Calculated properties

amorphous As2Se3, one CH4 molecule, at one cell's bottleneck, centred 2.43 Å from the nearest atom of the undisturbed glass, closest contact H to Se 2.44 Å, at the transition state / r2SCAN+rVV10 (remark: a learned potential made the glass; a lower path may be missing) / Bader charge of the molecule -0.03 e / longest bond length in the molecule 1.092 Å / largest displacement of an atom of the glass 0.99 Å / strain energy of the glass 0.62 eV
Si(001)-2×1 with adsorbed Cl on all spectator sites, band of the bend of SiH bonded to two Cl and Si (the higher in wavenumber of 2 such; one mode per cell) at the reacting site after the step SiHCl3(g) → SiHCl2* + Cl* (at the two atoms of one dimer (bare Si and bare Si)), 2.4 nm² cell / rev-vdW-DF2 (remark: not checked against measurements; the product may have lower forms) / infrared intensity (per cell, field normal to the surface) 2.4 km/mol
hydroxylated m-HfO2(001) (7.6 bridging OH nm⁻²), reaction O-H* + SiH(NMe2)3 → O-SiH(NMe2)2* + HNMe2 (first ligand exchange), 1.06 nm² cell / HSE06-D3(BJ)//r2SCAN+rVV10 (remark: not checked against measurements) / adsorption energy before reaction (negative if bound) -1.24 eV / reaction energy (from the separated reactants to the separated products) 0.03 eV / reaction energy (from the separated reactants to the separated products, at the best site found) -1.50 eV / reaction energy (from the separated reactants to the adsorbed products, before desorption) -1.22 eV / desorption energy of the gaseous product 1.25 eV
reaction Si2Cl6* → 2 SiCl3* on Si-terminated IrSi(011) (axes b < a < c) precovered with 2.5 CH2CHCH2 per nm², 1.57 nm² cell / harmonic transition-state theory on optB88-vdW//rev-vdW-DF2 (remark: the same calculation in rev-vdW-DF2 missed its lab check on clean surfaces' barriers; the barrier may be too high, as the path starts above the reactants' lowest state; the barrier may be too low, as DFT didn't follow the whole path; may be too fast, as any rise to the separated fragments isn't counted) / log10 of the forward rate constant in s⁻¹ (200 °C) -9.8 / log10 of the forward rate constant in s⁻¹ (300 °C) -5.6 / log10 of the forward rate constant in s⁻¹ (400 °C) -2.6 / log10 of the reaction probability per collision from the gas (300 °C, if the layer doesn't block it) -16.7
adsorbed Al(CH3CH(CH2)CH3)2[MeC(NMe)2] on the aluminum/ruthenium-terminated (110) surface of RuAl, Me-amd: N,N'-dimethylacetamidinate / rev-vdW-DF2 / Al-C bond length within the adsorbate 2.02 Å / longest C-C bond length within the adsorbate 1.54 Å / longest C-H bond length within the adsorbate 1.15 Å / longest C-N bond length within the adsorbate 1.48 Å / Al-N bond length within the adsorbate 2.11 Å
hydroxylated wurtzite ZnO(0001) (5.6 bridging OH/nm²), surface Zn atom (bonded to H and 3 O; 1.1 Å below the adsorbate-free surface's top heavy atom) beside intact adsorbed SiH4, coverage 0.92 per nm² / r2SCAN ΔSCF on r2SCAN+rVV10 geometries (remark: its lab check passed, but had no case like this; the slab has an unscreened polarization field; at best metastable, as a reacted form is lower; a bond of the surface opens) / final-state (screening) part of the Zn 2p3/2 shift (relative to the substrate's own line) 0.00 eV
pristine tantalum (110) substrate, O atom (in C3H7O; bonded to C, and to 3 Ta of the surface) of reacted iPrOH (split into C3H7O (on Ta) and H (on Ta)), coverage 0.81 per nm² / r2SCAN ΔSCF on r2SCAN+rVV10 geometries (remark: not checked against measurements; other products may be lower) / core-level O 1s binding-energy shift (relative to O bonded to H and C in gaseous iPrOH, after adding the adsorbate-free surface's work function) -1.45 eV / initial-state part of the O 1s shift (relative to O bonded to H and C in gaseous iPrOH, after adding the adsorbate-free surface's work function) 2.65 eV / final-state (screening) part of the O 1s shift (relative to O bonded to H and C in gaseous iPrOH, after adding the adsorbate-free surface's work function) -4.10 eV
beta-Ga2O3 (C2/m), Ir_Ga, charge +2, spin 1, on the Ga site with 6 O at a mean 2.00 Å, about Cs symmetry / DD-PBE0 on HSE06 geometries / net spin on all the Ga atoms 0.02 electrons / net spin on all the Ir atoms 1.22 electrons / net spin on all the O atoms 0.76 electrons
Mo2N deposited by thermal ALD (MoOCl4 pulse, then (CH3)3CNH2 pulse) on Mo/N-terminated β-Mo2N(001), doses: 10 Pa for 2 s then 100 Pa for 10 s, with 5 s purges / a mean-field microkinetic model on r2SCAN+rVV10//rev-vdW-DF2 (worse than guessing on published processes) (remark: this model missed its lab check; the model lacks some of a nitride's states, so a lack of growth may be false; no growth of Mo2N, with solid MoCl2 favoured; that may be false, as this functional puts deposition too far uphill) / net Mo growth per cycle (100 °C) 0.00 atoms/nm² / net N growth per cycle (100 °C) 0.00 atoms/nm² / net Mo growth per cycle (200 °C) 0.00 atoms/nm² / net N growth per cycle (200 °C) 0.00 atoms/nm²
3R-MoS2 (R3m), Er on Mo's site / r2SCAN+rVV10 with HSE06 band edges (remark: this method missed its lab check) / highest stable charge 0.00 e
hafnon (HfSiO4), vanadium on the Hf site, net spin 1 μB at charge 0 and 2 μB at charge -1 / DD-r2SCAN (remark: such values missed their lab check) / relaxation energy (charge 0, from the geometry of charge -1) 1.15 eV / Huang Rhys factor (charge 0, from the geometry of charge -1) 24 / effective phonon energy (charge 0, along the 0/-1 configuration coordinate) 40 meV / relaxation energy (charge -1, from the geometry of charge 0) 1.37 eV / Huang Rhys factor (charge -1, from the geometry of charge 0) 33 / effective phonon energy (charge -1, along the 0/-1 configuration coordinate) 36 meV
IrAl3 (P63/mmc), cleavage on the (0001) plane, Na3As-type structure, cut between atomic planes 1.24 Å apart, with Al outermost on both sides / r²SCAN / density of broken bonds 31.7 per nm² / longitudinal elastic stiffness along the plane's normal 368 GPa
MgZn7Se8 (F-43m), interstitial Na, an ordered alloy / DD-RSH-CAM / distance from the Na atom to its nearest neighbour, Zn (charge +1) 2.70 Å
amorphous phase of Hf2Si2O5N2, reaction Si-O + H2 → Si-H + H-O of one molecule with one Si-O bond, at one 1.64 Å bond picked for a low transition state, with the attacked Si bonded to 3 O and 1 N, and the leaving O to 1 Si and 2 Hf at angles of 90° and 138° to the bond / rev-vdW-DF2 on r2SCAN+rVV10 geometries (remark: not checked against measurements; a learned potential made the glass; the search is unsure in glasses with a metal) / energy of the molecule beside the bond before it reacts (relative to the free gas and the empty glass) 0.05 eV
AlN, B_Al / HSE / highest stable charge 1 e / lowest stable charge 0.00 e
amorphous multicomponent oxide with In, Ga and Zn cations in a mole ratio of 3:2:1, Ga atom (with a share of the trapped electrons; neighbours O at 1.87, 1.93, 1.98 and 2.24 Å; nearest metal In at 2.58 Å; 1.64 Å from the defect) at an O vacancy (charge 0; the missing O was bonded to 1 In, 2 Ga and 1 Zn; nearest metals In at 1.6 Å, Ga at 1.6 Å, Ga at 2.7 Å, Zn at 3.1 Å and Ga at 3.2 Å) / r²SCAN (remark: such values missed their lab check; a learned potential made the glass; the structure isn't a minimum in HSE06; the sign means little, as η is near 1) / quadrupole coupling C_Q of ⁷¹Ga 13.3 MHz / field-gradient asymmetry η 0.96
GaP, nearest-neighbor N_P–Si_Ga pair, charge 0, spin 1/2, about Cs symmetry, nucleus: Ga with 4 P at 2.35 to 2.41 Å, 4.07 Å from the atom with the most spin, mean of 2 alike / HSE (remark: probably depends on the cell's size; the isotropic part lacks core polarization) / isotropic ⁶⁹Ga hyperfine coupling a 188 MHz / axial ⁶⁹Ga hyperfine coupling b (A∥ = a + 2b) 4.70 MHz
pre-reaction complex of the gas-phase protolysis Ti(OH)3I + H2O → Ti(OH)4 + HI, singlet / ωB97X-D3(BJ) / Ti-I distance (bond that the reaction breaks) 2.65 Å / Ti-I Mayer bond order (bond that the reaction breaks) 0.90 / H-O distance (bond that the reaction breaks) 0.97 Å / H-O Mayer bond order (bond that the reaction breaks) 0.95 / Ti-O distance (bond that the reaction forms) 2.33 Å / Ti-O Mayer bond order (bond that the reaction forms) 0.33
alpha-quartz SiO2, nearest-neighbor Ga_Si–Cu_i pair, charge +1, spin 1/2, about C1 symmetry, nucleus: O with 1 Si at 1.64 Å, 1 Ga at 1.90 Å and 1 Cu at 1.97 Å, 1.97 Å from the atom with the most spin / HSE / isotropic ¹⁷O hyperfine coupling a -47.5 MHz / axial ¹⁷O hyperfine coupling b (A∥ = a + 2b) -14.0 MHz / quadrupole coupling eQVzz/h of ¹⁷O 5.14 MHz / field-gradient asymmetry η 0.29 / net spin on the atom (in its Voronoi cell) 0.076 electrons / net s spin on the atom (in its PAW sphere) 0.006 electrons
a single Zr adatom on bare θ-TaN(0001), ending in Ta / transition-state theory on RPBE with rev-vdW-DF2's prefactor (remark: the same calculation in r2SCAN+rVV10 missed its lab check on barriers) / rate per path of hopping in the easiest direction (25 °C) 7.7e+08 s⁻¹ / rate per path of hopping in the easiest direction (100 °C) 3.8e+09 s⁻¹ / rate per path of hopping in the easiest direction (250 °C) 2.3e+10 s⁻¹ / rate per path of hopping in the easiest direction (400 °C) 6.2e+10 s⁻¹
surface reaction MoO2I2_ads → MoOI2_ads + O_ads on Mo(321) with 12.6 × 10¹⁴ cm⁻² of preadsorbed NH, 1.11 nm² cell / RPBE//rev-vdW-DF2 (remark: it may split as it lands; the barrier may be too high, as the path starts above the reactants' lowest state; the layer rearranges into a higher form than its reference, and a lower one may exist) / activation barrier from the adsorbed reactant 1.30 eV
4H-SiC (P63mc), Rh_i, 4H polytype, charge 0, spin 1/2, about C1 symmetry, nucleus: Si with 4 C at 1.85 to 2.01 Å and 1 Rh at 2.30 Å, 1.93 Å from the atom with the most spin / DD-PBE0 on HSE06 geometries (remark: the isotropic part lacks core polarization) / isotropic ²⁹Si hyperfine coupling a 14.0 MHz / axial ²⁹Si hyperfine coupling b (A∥ = a + 2b) 0.41 MHz
CH3OH* dissociation to CH2OH* + H* on Cl/Ru(0001) with 5.9 Cl atoms/nm², 1.02 nm² cell / optB88-vdW//rev-vdW-DF2 (remark: the same calculation in rev-vdW-DF2 missed its lab check on clean surfaces' barriers) / activation barrier from the adsorbed reactant 1.00 eV / reverse activation barrier from the separately adsorbed products 0.68 eV / energy of the transition state less that on the clean surface, both relative to the gas 0.00 eV
an In dangling bond (backed by two P and one O) with Si in place of the In near the interface of Al2O3 on In-terminated InP(001), 0.4 Å into the InP from interface 1, the upper cation-terminated (001) face of InP against Al2O3 / TASK (remark: one site in one model; one charge is only metastable; the defect moves or rebonds away from this site; a nearby site is lower; a lower state of another sort isn't counted; the same calculation in HSE06 missed its lab check) / transition level above valence band of InP (0/-2) 2.33 eV / transition level above valence band of InP (-1/-2) 1.95 eV